Simulation summary

CrMoCN in P3m1, under biaxial strain of +2% in the (0001) plane, other dimensions fixed; DFT (PBEsol); ⟨d_NN⟩ 2.092 angstrom; smallest first-neighbour distance of nitrogen 2.077 angstrom; maximum first-shell N–neighbour separation r_max 2.175 angstrom
Ba2IrCuGa4 in Amm2, constrained to the Ba2IrCuAl4 lattice; DFT (r2SCAN); ⟨d_NN⟩ 2.733 angstrom; average distance from the Ga site to its 6 nearest neighbors 2.677 angstrom
Ti4CuAl in P4/mmm, +1.5% biaxial strain in the (110) plane, other dimensions held; DFT (r2SCAN); ⟨d_NN⟩ 2.781 angstrom; smallest first-neighbour distance of aluminum 2.862 angstrom; maximum first-shell Al–neighbour separation r_max 2.941 angstrom
HfSn3Se8 in P-3m1, constrained to the VSn3Se8 lattice; r2SCAN+D3(BJ); ⟨d_NN⟩ 2.679 angstrom; average distance from the Hf site to its 6 nearest neighbors 2.675 angstrom
VPd3 in Fmmm, +2% biaxial strain in the (001) plane, other dimensions held; DFT (PBEsol); ⟨d_NN⟩ 2.740 angstrom; smallest first-neighbour distance of vanadium 2.740 angstrom; maximum first-shell V–neighbour separation r_max 2.753 angstrom
Sr4RhAg3 in R-3m, on the lattice of Ca4RhAg3; DFT (r2SCAN); ⟨d_NN⟩ 3.059 angstrom; average distance from the Sr site to its 14 nearest neighbors 3.337 angstrom
MgCdHg2Se4 in P-1, under biaxial strain of +2.4% in the (010) plane, other dimensions fixed; DFT (r2SCAN); ⟨d_NN⟩ 2.533 angstrom; smallest first-neighbour distance of mercury 2.495 angstrom; maximum first-shell Hg–neighbour separation r_max 2.500 angstrom
Ce2CuAuO2S2 in P2_1/m, constrained to the Ce2CuAgO2S2 lattice; DFT (PBEsol); ⟨d_NN⟩ 2.394 angstrom; average distance from the Au site to its 6 nearest neighbors 2.698 angstrom
TiSeS4 in P2/m, under biaxial strain of -3.6% in the (100) plane, other dimensions fixed; HSE06+D3; ⟨d_NN⟩ 2.390 angstrom; smallest first-neighbour distance of selenium 2.413 angstrom; maximum first-shell Se–neighbour separation r_max 2.424 angstrom
ZrNb2ReS8 in P3m1, +6.75% shear strain between [1-100] and [11-20]; r2SCAN+D3(BJ); ⟨d_NN⟩ 2.456 angstrom; smallest first-neighbour distance of zirconium 2.513 angstrom; maximum first-shell Zr–neighbour separation r_max 2.544 angstrom
alpha-CsReO4 in I41/amd, at 8 GPa; DFT (PBEsol) (remark: doubtful); ⟨d_NN⟩ 1.901 angstrom
γ-PbGe4O9, uniaxial [100] strain of +3.6%, laterally clamped; DFT (r2SCAN); ⟨d_NN⟩ 1.815 angstrom; smallest first-neighbour distance of germanium 1.742 angstrom; maximum first-shell Ge–neighbour separation r_max 1.971 angstrom
NaFeH3 in P6_3/mmc, two-up, two-down spin sequence; DFT (PBEsol); ⟨d_NN⟩ 1.854 angstrom
Ir2Cu2Al3 in I4mm, constrained to the Co2Cu2Al3 lattice; DFT (r2SCAN); ⟨d_NN⟩ 2.460 angstrom; average distance from the Ir site to its 8 nearest neighbors 2.532 angstrom
Ba3Cu6SiGe2 in C2/m, under biaxial strain of +2.25% in the (001) plane, other dimensions fixed; DFT (r2SCAN); ⟨d_NN⟩ 2.650 angstrom; smallest first-neighbour distance of barium 3.144 angstrom; maximum first-shell Ba–neighbour separation r_max 3.769 angstrom
NbSe in Cmcm, constrained to the VSe lattice; DFT (r2SCAN); ⟨d_NN⟩ 2.638 angstrom; average distance from the Nb site to its 6 nearest neighbors 2.644 angstrom
body-centered cubic Ta, under biaxial strain of +1% in the (111) plane, other dimensions fixed; DFT (r2SCAN); ⟨d_NN⟩ 2.862 angstrom; smallest first-neighbour distance of tantalum 2.862 angstrom; maximum first-shell Ta–neighbour separation r_max 2.887 angstrom
chalcopyrite ZnGeAs2 in I-42d, +2.4% uniaxial strain along [100], other dimensions held; hybrid DFT (HSE06); ⟨d_NN⟩ 2.464 angstrom; smallest first-neighbour distance of arsenic 2.454 angstrom; maximum first-shell As–neighbour separation r_max 2.491 angstrom
MoMnAs in P-43m, uniaxial [110] strain of +1.5%, laterally clamped; DFT (r2SCAN); ⟨d_NN⟩ 2.441 angstrom; smallest first-neighbour distance of manganese 2.374 angstrom; maximum first-shell Mn–neighbour separation r_max 2.566 angstrom
rutile VO2 in P4_2/mnm, +0.75% [110]/[001] shear strain; DFT (r2SCAN); ⟨d_NN⟩ 1.911 angstrom; smallest first-neighbour distance of oxygen 1.909 angstrom; maximum first-shell O–neighbour separation r_max 1.929 angstrom
HfRu2TiN2 in Pm, on the lattice of HfZr2TiN2; DFT (r2SCAN); ⟨d_NN⟩ 2.089 angstrom; average distance from the Ru site to its 3 nearest neighbors 2.194 angstrom
La3Fe2Ge4 in C2/m, +1.2% [100]/[010] shear strain; DFT (PBEsol); ⟨d_NN⟩ 2.585 angstrom; smallest first-neighbour distance of germanium 2.337 angstrom; maximum first-shell Ge–neighbour separation r_max 2.370 angstrom
Ti3TaAl2N2 in P-3m1, uniaxial [11-20] strain of -1.5%, laterally clamped; DFT (r2SCAN); ⟨d_NN⟩ 2.274 angstrom; smallest first-neighbour distance of aluminum 2.801 angstrom; maximum first-shell Al–neighbour separation r_max 2.960 angstrom
BaO2 in I4_1/amd; DFT (PBEsol) (remark: doubtful); ⟨d_NN⟩ 2.388 angstrom; unit-cell parameter c 14.33 angstrom; shortest distance between barium and a neighbouring atom 2.388 angstrom
ScB6As7 in R3, constrained to the AlB6As7 lattice; DFT (r2SCAN); ⟨d_NN⟩ 2.089 angstrom; average distance from the Sc site to its 4 nearest neighbors 2.509 angstrom
YSe in Fm-3m, on the lattice of YPo; DFT (r2SCAN); ⟨d_NN⟩ 3.168 angstrom; average distance from the Se site to its 6 nearest neighbors 3.168 angstrom
Hg2SO4 in P2/c, uniaxial [010] strain of -2.4%, laterally clamped; r2SCAN+D3(BJ); ⟨d_NN⟩ 1.687 angstrom; smallest first-neighbour distance of sulfur 1.457 angstrom; maximum first-shell S–neighbour separation r_max 1.504 angstrom
MnRu2As in P4/mmm, collinear up-up-down state; DFT (PBEsol); ⟨d_NN⟩ 2.585 angstrom
YAgAl in P6_3/mmc, constrained to the YZnAl lattice; DFT (r2SCAN); ⟨d_NN⟩ 2.751 angstrom; average distance from the Ag site to its 3 nearest neighbors 2.555 angstrom
SnGe3Se3Te in Pm, +1.12% shear strain between [010] and [100]; r2SCAN+rVV10; ⟨d_NN⟩ 2.620 angstrom; smallest first-neighbour distance of tin 2.783 angstrom; maximum first-shell Sn–neighbour separation r_max 2.909 angstrom
Bi2YS4Cl in C2/m, constrained to the Bi2InS4Cl lattice; DFT (r2SCAN); ⟨d_NN⟩ 2.735 angstrom; average distance from the Y site to its 6 nearest neighbors 2.699 angstrom
La2Ag3Al in Fmmm, +4.5% [001]/[010] shear strain; DFT (r2SCAN); ⟨d_NN⟩ 2.866 angstrom; smallest first-neighbour distance of silver 2.631 angstrom; maximum first-shell Ag–neighbour separation r_max 2.890 angstrom